Within transition-state theory on rev-vdW-DF2//r2SCAN+rVV10, tetrakis(dimethylamido)hafnium adsorbed on a full inhibitor layer of butanethiol (bound by BuSH → C4H9S* + H*; 0.7 per nm²) on dehydrated a-SiO₂ (1.4 free OH nm⁻², strained and exposed Si) (10 Pa gas pressure, 1.45 nm² cell) (remark: not checked against measurements; one patch of a glass that a learned potential made; the slab has a lower form; with estimated vibrations) is found to have a base-10 logarithm of the equilibrium fractional coverage of the intact adsorbate at 250 °C, without reactions of -4.2.

Within HSE06, Au on Hf's site in monoclinic HfO2 in P21/c (in its lowest form at each charge) (remark: not checked against measurements) is found to have a lowest of the three principal elastic dipole components, charge +1, Fermi level pinned to the VBM (positive = lattice dilation) of -9.8 eV, an intermediate principal value of the elastic dipole tensor (positive = expansive) for charge state +1, Fermi level at the VBM of 0.7 eV and an elastic dipole tensor, max. principal value (q = +1, EF at VBM, > 0 for expansion) of 8.2 eV.

Within r²SCAN, polar orthorhombic (Pca21) HfO₂ with Eu on 6.25% of the cation sites and compensating vacancies on 1.56% of the O sites (fully relaxed, one Hf₃₀Eu₂O₆₃ special quasirandom structure (SQS), single-domain, x_1 along the long axis and x_3 along P, with P referenced to fluorite) (remark: not checked against measurements) is found to have an e33 piezoelectric coefficient of -1.32 C m⁻², an e31 piezoelectric coefficient of -1.71 C m⁻², an e32 piezoelectric coefficient of -1.47 C m⁻², an e15 piezoelectric coefficient of -0.28 C m⁻² and an e24 piezoelectric coefficient of 0.59 C m⁻².

Within r2SCAN+rVV10, an unsupported (001) slab of rutile TiO₂ (space group P42/mnm) containing 10 cation layers (cell: 2×2, cell area: 84 Å², H₂O uptake: 2 per face per cell) (remark: this method missed its lab check) is found to have an E_surf (mean of both faces, relative to the crystal and free H2O at 0 K) of 1.13 J/m² and an integral adsorption energy per H₂O, starting from the uncovered film (negative for exothermic uptake) of -1.426 eV.

Mn adatom on pristine freestanding monolayer h-BN was studied in RPBE on r2SCAN+rVV10 geometries (remark: not checked against measurements; assumes that the spin changes freely), where its through-plane migration barrier across the sheet from the landing site equals 5.92 eV.

gaseous CrF (name: chromium monofluoride) was studied in ωB97X-D3(BJ), where its Hirshfeld charge on Cr equals 0.39 e, its Hirshfeld charge on F equals -0.39 e, its Hirshfeld spin population on the Cr atom equals 4.93 and its Hirshfeld spin population on the F atom equals 0.07.

Within HSE06 (relaxed in HSE06), F on O's site in amorphous Ga2O3 (at an O site originally bonded to Ga at 1.84 Å, Ga at 1.84 Å, Ga at 1.91 Å, Fermi level at the conduction band minimum, against ½F2 and ½O2) (remark: a learned potential made the glass; not checked against measurements; one site in one model; may include the glass's own relaxation) is found to have an E_f (q = +1) of 1.27 eV.

Within r2SCAN+rVV10//rev-vdW-DF2, IrH(PF₃)₄* on O-precovered Ir(111), 5.0 O nm⁻² (surface cell area 1.61 nm²) (remark: the same calculation in rev-vdW-DF2 missed its lab check on clean surfaces; an adsorbed state may be short-lived) is found to have a coverage-induced change in adsorption energy from the clean surface (positive if weaker) of -0.01 eV.

the gas-phase reaction RuCl₄ + CH₃OH → Ru(CH₃O)Cl₃ + HCl was studied in ωB97M-V//ωB97X-D3(BJ) (remark: this method missed its lab check on transition metals' reaction enthalpies; a ground state's spin is unsure), where its enthalpy change of the reaction at 298 K equals 17.3 kJ/mol, its reaction Gibbs energy ΔrG at 100 °C and 1 bar equals 17.7 kJ/mol, its reaction Gibbs energy ΔrG at 200 °C and 1 bar equals 18.1 kJ/mol, its reaction Gibbs energy ΔrG at 300 °C and 1 bar equals 18.4 kJ/mol and its reaction Gibbs energy ΔrG at 400 °C and 1 bar equals 18.7 kJ/mol.

A surface Al atom (bonded to 5 O; 1.4 Å below the adsorbate-free surface's top heavy atom) beside the adsorbed product of the step OH* + EtSH → SEt* + H2O on hydroxyl-terminated α-Al₂O₃(0001) at a bridging OH coverage of 15.3 nm⁻² (coverage 0.73 × 10¹⁴ cm⁻²) was studied in HSE06 ΔSCF on r2SCAN+rVV10 geometries (remark: its lab check passed, but had no case like this; the product may have lower forms), where its XPS chemical shift of Al 2p3/2 from the substrate component equals 0.46 eV.

Within transition-state theory on RPBE//r2SCAN+rVV10, the reaction SiH3* → SiH2* + H* (decomposition of an adsorbed fragment; the group's H moves to a surface Ge atom that is bonded to its site, and its Si atom bonds to a surface Ge atom that is bonded to its site) at neighbouring atoms of two dimers in one row (Ge-SiH3 and Ge-H) on otherwise clean Ge(001)-2×1 (2.56 nm² cell) (remark: r2SCAN+rVV10 missed its lab check on barriers; a state with two lone dangling bonds may have a lower, spin-polarized form) is found to have a log10 k (k in s⁻¹) at 300 °C of 5.7, a log10 k (k in s⁻¹) at 400 °C of 6.7 and a log10 k (k in s⁻¹) at 500 °C of 7.4.

Within RPBE-D3//r2SCAN+rVV10, (benzene)(1,3-cyclohexadiene)ruthenium adsorbed on bare Cu2O(111) (molecular adsorption, coverage 0.81 nm⁻²) (remark: not checked against measurements; partly dissociated, with a bond stretched by over 18%) is found to have an adsorption energy, defined as E(adsorbate/surface) − E(surface) − E(free adsorbate) of -1.98 eV.

The reaction Si-H* + Ru(cymene)(chd) → Si-Ru(cymene)(chd·H)* (Ru(cymene)(chd) = (1,3-cyclohexadiene)(p-cymene)ruthenium) on Si(100)-(2×1):H with one H per dimer atom (10 Pa gas pressure, 1.18 nm² cell) was studied in transition-state theory on r2SCAN+rVV10 (remark: this method missed its lab check on sticking probabilities; a lower path may exist; the path runs on past a lower product; the saddle covers only part of the step; with estimated vibrations), where its log10(k_−1/s⁻¹) for the reverse step at 250 °C equals -1.1.

Within optB86b-vdW, bilayer PtSe₂ stacked AbC AcB with one layer rotated in plane by 180° (out-of-plane pressure of 4 GPa, stacking labeled bottom to top, anions in uppercase) (remark: not checked against measurements; sensitive to the choice of valence shells) is found to have a distance from the top atomic plane of the lower layer to the bottom atomic plane of the upper layer of 2.472 Å.

the dissociation of adsorbed CH₂C(CH)OH into adsorbed CH₂C(CH)O and H on Pt(111) was studied in harmonic transition-state theory on optB88-vdW//rev-vdW-DF2 (remark: the same calculation in rev-vdW-DF2 missed its lab check on barriers), where its log10 k_fwd (s⁻¹) at 200 °C equals 6.0, its log10 k_fwd (s⁻¹) at 300 °C equals 7.2, its log10 k_fwd (s⁻¹) at 400 °C equals 8.2 and its log10 of the reverse rate coefficient in s⁻¹ per surface site at 300 °C, for unit coverages of the reacting species equals 7.4.

Within PBEsol + dilute-defect thermodynamics, Al₃Os₂ in I4/mmm (0.2 at.% Al-rich) (remark: the same calculation in r2SCAN missed its lab check on diffusion in compounds; uses lower magnetic states in which it wasn't relaxed) is found to have a Q_eff(V_Al, ⟂ c, 300 °C) = E_f + Em of 3.81 eV, an Ea = E_f + Em for diffusion in the ab plane mediated by Al antisite-vacancy pairs at 300 °C, effective value of 2.87 eV, an Ea = E_f + Em for diffusion in the ab plane mediated by Os antisite-vacancy pairs at 300 °C, effective value of 6.39 eV and an effective activation energy of diffusion perpendicular to the c axis at 300 °C, Al interstitial mechanism, formation and migration included of 4.60 eV.

A vacancy of Hf in HfSiO4 in I41/amd (charge +2, spin 1, about C2 symmetry, nucleus: Si with 4 O at 1.60 to 1.70 Å, 1.7 Å from the atom with the most spin, mean of 2 alike) was studied in r2SCAN on HSE06 geometries (remark: the state is in doubt), where its ∫(ρ↑ − ρ↓) dV over the atom's Voronoi cell equals -0.009 electrons.

tungsten disilicide (WSi₂) in I4/mmm (C11b structure, uniaxial tension along [110], all other stress components relaxed) was studied in PBEsol (remark: the same calculation in r2SCAN missed its lab check; in r2SCAN an instability sets in before the peak), where its ideal strength in tension (first peak of the true stress vs. strain curve) equals 43.8 GPa.

Within rev-vdW-DF2, the cleavage of adsorbed NH₂N into adsorbed NH₂ and one N adatom on the (N,Ti)-terminated (100) face of TiN (remark: not checked against measurements) is found to have an energy change of the surface reaction, each species adsorbed on its own of -0.37 eV.

Within HSE06, gold (Au) (remark: not checked against measurements) is found to have an areal ballistic conductance for transport normal to the (001) plane of 0.857 ×10¹⁵ S/m², an areal ballistic conductance for transport normal to the (110) plane of 0.899 ×10¹⁵ S/m², an areal ballistic conductance for transport normal to the (111) plane of 0.844 ×10¹⁵ S/m² and an orientation-averaged ballistic conductance per unit area of 0.875 ×10¹⁵ S/m².

An O atom (bonded to 1 In and 3 Zn; 3.41 Å from the defect) at an O vacancy holding two H (charge 0; as two H on metals; the missing O was bonded to 3 In and 1 Zn; nearest metals In at 2.0 Å, In at 2.5 Å, Zn at 2.5 Å, In at 2.7 Å and In at 2.8 Å) in amorphous indium gallium zinc oxide with an atomic ratio of In:Ga:Zn = 5:1:3 was studied in r²SCAN (remark: such values missed their lab check; a learned potential made the glass; includes a lasting rearrangement of the glass), where its ¹⁷O NMR quadrupolar coupling parameter C_Q equals 3.00 MHz and its quadrupole asymmetry parameter η equals 0.38.

the metathesis reaction Al(CH₃)₂Cl + Si₂H₆ → AlH(CH₃)Cl + CH₃SiH₂SiH₃ in the gas phase was studied in transition-state theory with Eckart tunneling on PBE0-D3(BJ)//ωB97X-D3(BJ) (remark: not checked against measurements), where its log10(k∞/cm³ molecule⁻¹ s⁻¹) at 100 °C equals -27.1, its log10(k∞/cm³ molecule⁻¹ s⁻¹) at 200 °C equals -24.6, its log10(k∞/cm³ molecule⁻¹ s⁻¹) at 300 °C equals -22.9 and its log10(k∞/cm³ molecule⁻¹ s⁻¹) at 400 °C equals -21.7.

The reaction Zn* + 2 F* + 2 SiH4(g) → Zn vacancy + ZnH2(g) + 2 SiH3F(g) at a top Zn atom (originally bonded to 5 F) on ZnF2(110) (1.65 nm² cell) was studied in rev-vdW-DF2//r2SCAN+rVV10 (remark: r2SCAN+rVV10 missed its lab check on which materials etch), where its net reaction energy per atom removed equals 1.88 eV.

Within HSE06 + Boltzmann transport with a constant mean free path, B31 rhodium silicide (relaxed using the r2SCAN functional, b the shortest axis and c the longest) (remark: the same calculation in r2SCAN missed its lab check; the mean Hall coefficient's sign depends on the scattering that is assumed; so anisotropic that a polycrystal's value can lie far from the mean) is found to have an ordinary Hall coefficient for B ∥ a and ωcτ ≪ 1 at 295 K (RH < 0 for electrons) of -0.114 ×10⁻¹⁰ m³/C, a weak-field ordinary Hall coefficient at 295 K with the magnetic field along the b axis of 8.01 ×10⁻¹⁰ m³/C, a normal Hall coefficient at 295 K in a weak magnetic field parallel to c (negative for n-type conduction) of -8.75 ×10⁻¹⁰ m³/C and an ordinary Hall coefficient R0 in the weak-field limit at 295 K, averaged over directions (negative for electron-like carriers) of -0.286 ×10⁻¹⁰ m³/C.